Computed values

| Formula | Space group | Theory | Result |
|---|---|---|---|
| SrHfF6 | R-3m | DFT-r2SCAN | lowest optical phonon at the zone centre (negative if imaginary) -68.71 cm⁻¹; mean electronic relative permittivity 2.297; long-wavelength refractive index (mean over directions) 1.516; birefringence (extraordinary less ordinary index) 0.027 |
| Fe2Ni | Fd-3m | optB86b-vdW | volume 11 Å³/atom |